Within transition-state theory on r2SCAN+rVV10, (ethylcyclopentadienyl)(pyrrolyl)ruthenium adsorbed on a full inhibitor layer of aniline (bound by aniline → C6H6N* + ½ H2; 4.5 per nm²) on clean (100) surface of TiN (surface cell area 1.78 nm²) (remark: not checked against measurements; its electronic state is in doubt; with estimated vibrations) is found to have a 150 °C rate constant for desorption as the intact molecule, as log10(k/s⁻¹) of 11.9.